Simulation summary

r2SCAN run on Ca2 Fe2 Ge2 N1 (C2/m) finished: total magnetic moment per atom = 0.00 μB/atom
r2SCAN run on marcasite-type CoTe2 finished: total magnetic moment per atom = 0.33 μB/atom
r2SCAN run on Bi1 Pu1 Rh1 (Pnma) finished: total magnetic moment per atom = 0.00 μB/atom
r²SCAN+rVV10 run on Mg1 Pa3 Rb3 S8 (R-3m) finished: total magnetic moment per atom = 0.27 μB/atom
r2SCAN run on Ti3As2 (Pnma) finished: total magnetic moment per atom = 0.00 μB/atom
r2SCAN run on Sr2AlO4 (I4/mmm) finished: total magnetic moment per atom = 0.14 μB/atom
r²SCAN+U+rVV10 run on Cl6 Cs2 Na1 W1 (Fm-3m) finished: total magnetic moment per atom = 0.00 μB/atom
r2SCAN run on Cu2 Hf1 Ti1 (Pmmn) finished: total magnetic moment per atom = 0.36 μB/atom
r²SCAN+rVV10 run on Rb1 Se5 Sr2 U1 (Immm) finished: total magnetic moment per atom = 0.00 μB/atom
r²SCAN+U+rVV10 run on Cl6 Co1 In1 K1 (C2) finished: total magnetic moment per atom = 0.00 μB/atom
r2SCAN run on MnAuZn2 (I-4m2) finished: total magnetic moment per atom = 1.01 μB/atom
r²SCAN+U run on ScGeMoO6 (P42nm) finished: total magnetic moment per atom = 0.00 μB/atom
r²SCAN+U run on Bi1 In1 Mn1 O6 (P-31c) finished: total magnetic moment per atom = 0.00 μB/atom
r²SCAN+U run on Ag2NiAlF7 weberite finished: total magnetic moment per atom = 0.00 μB/atom; vs experimental value: saturation moment per atom 0.00755 μB (spontaneous moment, extrapolated to 0 K, magnetisation)
r2SCAN run on Ni6AuZn2 (C2/m) finished: total magnetic moment per atom = 0.28 μB/atom
r2SCAN run on Ir6 La4 O19 (I23) finished: total magnetic moment per atom = 0.07 μB/atom
r²SCAN+U run on Co1 O6 Pt1 Sb1 (P-31c) finished: total magnetic moment per atom = 0.44 μB/atom
r2SCAN run on B1 K2 O3 (P63/mmc) finished: total magnetic moment per atom = 0.00 μB/atom
r2SCAN run on Ce1 Ge1 O1 Se2 (P21/m) finished: total magnetic moment per atom = 0.08 μB/atom
r²SCAN+U run on α-NaVO(PO4) finished: total magnetic moment per atom = 0.00 μB/atom
r²SCAN+U run on Cr2 Ge1 O8 Sn1 (C2/m) finished: total magnetic moment per atom = 0.33 μB/atom
r2SCAN run on Li1 Pa1 Se2 (R-3m) finished: total magnetic moment per atom = 0.00 μB/atom
r2SCAN run on Ag1 Cl6 Li2 Pu1 (R3) finished: total magnetic moment per atom = 0.50 μB/atom
r2SCAN run on Eu2 H8 Th1 (Immm) finished: total magnetic moment per atom = 0.00 μB/atom
r²SCAN+U run on Ca1 Co1 F6 Zn1 (P-31c) finished: total magnetic moment per atom = 0.33 μB/atom
r²SCAN+U+rVV10 run on Co1 Cs2 O4 Pd1 (C2/m) finished: total magnetic moment per atom = 0.00 μB/atom
r²SCAN+U+rVV10 run on VI2Br (Amm2) finished: total magnetic moment per atom = 0.00 μB/atom
r2SCAN run on K2Cu(SeO3)2 (C2/m) finished: total magnetic moment per atom = 0.00 μB/atom
r²SCAN+U run on Co1 F6 K1 Sb1 (P3) finished: total magnetic moment per atom = 0.33 μB/atom
r2SCAN run on In3 Pt1 Y10 (P63/mmc) finished: total magnetic moment per atom = 0.16 μB/atom
r2SCAN run on Ti6CoCu (I4/mmm) finished: total magnetic moment per atom = 0.00 μB/atom
r²SCAN+U+rVV10 run on Br8 Co2 Ir1 (P-1) finished: total magnetic moment per atom = 0.09 μB/atom